Computed values

According to PBEsol, NbMoN2 (space group Imm2) has a theoretical Eg of 0.00 eV. According to HSE06@PBE, InAl2PAs2 (space group I-4m2, no. 119) (under 1 GPa) has a theoretical Eg of 2.03 eV. According to PBE0, Sr2PbTiO6 (space group P4mm, no. 99) has a theoretical Eg of 2.64 eV. According to PBEsol, a 2D slab of InSbTe3 (under an in-plane biaxial strain of +0.75%) has a theoretical Eg of 0.29 eV. According to GLLB-SC, Zn6Se5Te (space group R3, no. 146) has a theoretical Eg of 2.31 eV. At the PBEsol level, Mg2Cu (space group Fddd, no. 70) (+2% [010] uniaxial strain) shows a theoretical Eg of 0.00 eV. Measurements on unstrained Mg2Cu (Fddd) find a band gap of 0 eV (metallic, no gap). According to PBEsol, Ba2FeNbO6 (space group P4/mmm) (-3% biaxial strain in the (110) plane) (remark: not the ground state) has a theoretical Eg of 0.00 eV. According to r²SCAN, ThIrAl (space group P-62m, no. 189) (lattice parameters set to ThIrGa values) has a theoretical Eg of 0.00 eV. According to GW (G₀W₀@PBE), Sn2BiTaO6 (space group R-3, no. 148) has a theoretical Eg of 2.52 eV. At the B3LYP level, YTlS2 (space group P63/mmc) shows a theoretical Eg of 2.51 eV. At the PBEsol level, Mg3Cd2ZnSe6 (space group P1, no. 1) (P1 atomic arrangement with 60% mixed pairs) shows a theoretical Eg of 1.46 eV. According to HSE06@PBE, monoclinic WO3 (space group P21/c, no. 14) (-1.6% [001] uniaxial strain) (remark: doubtful: the cells may differ in a second way, such as a distortion that only some of them made, so their differences needn't come from the stated change) has a theoretical Eg of 2.99 eV. Experiment gives unstrained WO3 (P21/c) a band gap of 2.6 eV (bulk). At the LDA level, ordered Ga0.8Al0.2P0.4As0.6 (space group R3m, no. 160) (under biaxial strain of -1% in the (0001) plane) shows a theoretical Eg of 0.98 eV. According to PW91, Sb2STe2 (space group R3m, no. 160) (under biaxial strain of -0.5% in the (0001) plane) (remark: doubtful: the k-points may have missed a band edge, or a crossing of bands) has a theoretical Eg of 0.43 eV. At the LDA level, LaInO3 (space group R-3c, no. 167) (+1% [0001] uniaxial strain) shows a theoretical Eg of 2.92 eV. At the mBJ level, rutile-type MnF2 (remark: doubtful) shows a theoretical Eg of 1.45 eV. Measurements on MnF2 (P42/mnm) find a band gap of 9.0 eV (rutile). At the GW (G₀W₀@PBE) level, GaB3N2As2 (space group Pmm2) shows a theoretical Eg of 0.84 eV. According to optB88-vdW, Pb3Si (space group R3m, no. 160) has a theoretical Eg of 0.00 eV. At the PBEsol level, Hf3ZrO8 (space group P-42m) shows a theoretical Eg of 4.36 eV. According to PBEsol, Li8TiO6 (space group P63cm, no. 185) has a theoretical Eg of 4.32 eV. At the GW (G₀W₀@LDA) level, ordered Hf0.5Ti0.5O2 (space group P-4m2, no. 115) shows a theoretical Eg of 3.94 eV. Experimentally, Hf0.5Ti0.5O2 (orthorhombic, Pbcn) has an optical gap of 3.42 eV (film, annealed, indirect allowed transition, XPS Hf:Ti 0.38:0.62, optical absorption). At the HSE06@PBE level, Sr6N2BiSb (space group Fm-3m, no. 225) shows a theoretical Eg of 1.19 eV. According to HSE06, a 2D slab of MgO has a theoretical Eg of 4.90 eV. According to WC, PbHgSeTe (space group R3m, no. 160) (remark: doubtful: the gap is so narrow that the bands may be crossed or inverted) has a theoretical Eg of 0.05 eV.